{"formula": "Cd2Hg2SeTe3", "sg": "Pmm2", "xc": "MS2", "remark": "doubtful: the gap is so narrow that the bands may be crossed or inverted", "calculated band gap [eV]": 0.04}
{"formula": "Ni2SiO4", "sg": "Fd-3m", "case": "+3% biaxial strain in the (111) plane, other dimensions held", "xc": "r2SCAN0", "calculated band gap [eV]": 6.08}